Simulation summary

compound	symmetry	case	method	result	observed
SrZnB2O5	C2	-	MVS	calculated min. direct gap 5.082 eV	-
8H-ZnS	-	-	hybrid DFT (HSE06)	calculated min. direct gap 3.401 eV	band gap = 3.83 eV (8H)
Si6GeC5	P31m	-	hybrid DFT (HSE06)	calculated min. direct gap 2.266 eV	-
H4NF	P-43m	+4.5% shear strain between [110] and [001]	hybrid DFT (HSE06)	calculated min. direct gap 8.555 eV; E_strained − E_unstrained 0.487 meV/atom; shear stress τ 0.598 GPa	-